Computed values

[RPBE on r2SCAN geometries] 4.9 nm⁻² single-silanol α-cristobalite SiO2(101) modified by 0.6 nm⁻² HF, recoil ejection of F from the surface, T = 0 K, cell area A = 1.63 nm², outward recoil ⊥ surface, F bound to 1 surface Si, height −1.62 Å relative to the topmost atom (remark: not checked against measurements): frozen-geometry removal energy E_rem of neutral F = 6.77 eV
[PBEsol on HSE06 geometries] sapphire (Al2O3), Ta interstitial defect (Ta_i), charge +1, spin 1, about S6 symmetry, nucleus: Al with 6 O at 1.82 to 2.01 Å, 2.87 Å from the atom with the most spin, mean of 6 alike (remark: the isotropic part lacks core polarization): ²⁷Al Fermi contact coupling A_iso = 4.51 MHz, ²⁷Al dipolar hyperfine coupling b (A_∥ = a_iso + 2b) = 0.69 MHz